DFT results

We ran r2SCAN+rVV10 on TmI₃ [C2/m, #12] and found that its V/N is 41 A^3/atom.